With DD-PBE0 on HSE06 geometries, we obtain for the (Y_Ge–F_O) defect complex in alpha-quartz GeO₂ (charge -1, spin 1/2, about C1 symmetry, nucleus: O with 1 Ge at 1.69 Å and 1 Y at 2.09 Å, 3.38 Å from the atom with the most spin) (remark: this charge is never the stable one) a ¹⁷O A_iso of -16.1 MHz, a ¹⁷O anisotropic hfi parameter (A∥ − a)/2 of -1.29 MHz, a ¹⁷O NQCC of -6.47 MHz and a Voronoi atomic spin population ρ of 0.023 electrons. With HSE06, we obtain for the (Y_Zr–La_Zr) defect complex in monoclinic ZrO₂ (charge -1, spin 1/2, about C1 symmetry, nucleus: O with 1 O at 2.14 Å, 3 Zr at 2.21 to 2.25 Å and 1 Y at 2.48 Å, 2.14 Å from the atom with the most spin) (remark: this charge is never the stable one) a ¹⁷O A_iso of -68.4 MHz, a ¹⁷O anisotropic hfi parameter (A∥ − a)/2 of -64.9 MHz, a ¹⁷O NQCC of -6.18 MHz, an EFG asymmetry (Vxx − Vyy)/Vzz of 0.17, a Voronoi atomic spin population ρ of 0.398 electrons and a s contribution to the site's PAW-sphere spin magnetisation of 0.011 electrons. Calculations on the (Ti_Hf–S_O) defect complex in monoclinic HfO₂ (charge -2, spin 1, on the O site with 3 Hf at a mean 2.08 Å, about C1 symmetry, nucleus: O with 3 Hf at 2.09 to 2.21 Å and 1 Ti at 2.16 Å, 2.16 Å from the atom with the most spin) with HSE06 yield a ¹⁷O A_iso of 1.20 MHz, a ¹⁷O anisotropic hfi parameter (A∥ − a)/2 of -1.45 MHz, a ¹⁷O NQCC of 0.31 MHz, an EFG asymmetry (Vxx − Vyy)/Vzz of 0.54, a Voronoi atomic spin population ρ of 0.048 electrons and an integrated p spin density inside the atomic PAW sphere of 0.006 electrons. With r2SCAN on HSE06 geometries, we obtain for interstitial Rh in α-Al2O3 in R-3c (charge +1, spin 1, about S6 symmetry, nucleus: O with 4 Al at 1.88 to 2.09 Å and 1 Rh at 2.15 Å, 2.15 Å from the atom with the most spin, mean of 6 alike) (remark: in a test radical the isotropic part was over 25% off the all-electron value) a ¹⁷O A_iso of -36.0 MHz and a ¹⁷O anisotropic hfi parameter (A∥ − a)/2 of -7.99 MHz. Calculations on the (S_O–S_O) defect complex in alpha-quartz SiO₂ in P3₂21, trigonal (charge +1, spin 1/2, about C2 symmetry, nucleus: O with 2 Si at 1.60 to 1.63 Å, 3.06 Å from the atom with the most spin, mean of 2 alike) with DD-PBE0 on HSE06 geometries yield a ¹⁷O A_iso of -1.97 MHz, a ¹⁷O anisotropic hfi parameter (A∥ − a)/2 of -0.91 MHz, a ¹⁷O NQCC of -5.29 MHz and a Voronoi atomic spin population ρ of 0.006 electrons. Calculations on the (Ti_Mg–F_O) defect complex in Mg1 O1 in Fm3̄m, cubic (charge 0, spin 3/2, about Cs symmetry, nucleus: O with 5 Mg at 2.05 to 2.11 Å and 1 Ti at 2.23 Å, 2.23 Å from the atom with the most spin) with r2SCAN on HSE06 geometries (remark: in a test radical the isotropic part was over 25% off the all-electron value) yield a ¹⁷O A_iso of -4.19 MHz and a ¹⁷O anisotropic hfi parameter (A∥ − a)/2 of 0.67 MHz. With r2SCAN on HSE06 geometries, we obtain for Pt_Hf in Hf1 O4 Zr1 in Pc, monoclinic (polar orthorhombic phase, Hf and Zr in alternate (001) planes, charge -1, spin 1/2, about C1 symmetry, nucleus: O with 2 Zr at 2.06 to 2.16 Å and 1 Hf at 2.10 Å, 2.63 Å from the atom with the most spin) (remark: in a test radical the isotropic part was over 25% off the all-electron value) a ¹⁷O A_iso of -28.5 MHz and a ¹⁷O anisotropic hfi parameter (A∥ − a)/2 of -7.34 MHz. Calculations on the (Mo_In–Ga_In) defect complex in cubic In₂O₃ (charge +2, spin 1/2, on the In site with 6 O at a mean 2.19 Å and the In site with 6 O at a mean 2.19 Å, about C1 symmetry, nucleus: O with 1 Mo at 1.94 Å and 3 In at 2.25 to 2.36 Å, 1.94 Å from the atom with the most spin) with PBEsol on HSE06 geometries yield a ¹⁷O A_iso of -6.89 MHz, a ¹⁷O anisotropic hfi parameter (A∥ − a)/2 of -6.72 MHz, a ¹⁷O NQCC of 1.69 MHz and a Voronoi atomic spin population ρ of 0.047 electrons. Calculations on the (Hf_Y–Ca_Y) defect complex in C-type Y₂O₃ (charge +1, spin 1/2, on the Y site with 6 O at a mean 2.28 Å and the Y site with 6 O at a mean 2.28 Å, about C1 symmetry, nucleus: O with 3 Y at 2.30 to 2.53 Å and 1 Ca at 2.51 Å, with the most spin) with DD-PBE0 on HSE06 geometries yield a ¹⁷O A_iso of -36.7 MHz, a ¹⁷O anisotropic hfi parameter (A∥ − a)/2 of -119 MHz, a ¹⁷O NQCC of -15.3 MHz and a Voronoi atomic spin population ρ of 0.817 electrons. With PBEsol on HSE06 geometries, we obtain for the (Si_Hf–N_O) defect complex in zircon-type HfSiO₄ (charge 0, spin 1/2, about Cs symmetry, nucleus: O with 1 Si at 1.63 Å and 2 Hf at 2.12 to 2.28 Å, 2.92 Å from the atom with the most spin, mean of 2 alike) a ¹⁷O A_iso of -0.33 MHz, a ¹⁷O anisotropic hfi parameter (A∥ − a)/2 of -2.49 MHz, a ¹⁷O NQCC of -2.77 MHz and a Voronoi atomic spin population ρ of 0.013 electrons. With r2SCAN on HSE06 geometries, we obtain for the (Hᵢ–V_O) defect complex in hexagonal La₂O₃ (charge -3, spin 1, on the O site with 4 La at a mean 2.39 Å, about C3v symmetry, nucleus: O with 4 La at 2.30 to 2.50 Å, 2.5 Å from the atom with the most spin, mean of 3 alike) (remark: not fully relaxed; in a test radical the isotropic part was over 25% off the all-electron value) a ¹⁷O A_iso of -3.36 MHz and a ¹⁷O anisotropic hfi parameter (A∥ − a)/2 of -1.39 MHz. Calculations on the (Mg_Ga–Hf_Ga) defect complex in β-Ga₂O₃ in C2/m, monoclinic (charge +1, spin 1/2, on the Ga site with 6 O at a mean 2.00 Å and the Ga site with 6 O at a mean 2.00 Å, about C1 symmetry, nucleus: O with 3 Ga at 1.85 to 1.93 Å, 2.75 Å from the atom with the most spin) with r2SCAN on HSE06 geometries (remark: in a test radical the isotropic part was over 25% off the all-electron value) yield a ¹⁷O A_iso of -7.06 MHz and a ¹⁷O anisotropic hfi parameter (A∥ − a)/2 of -8.80 MHz.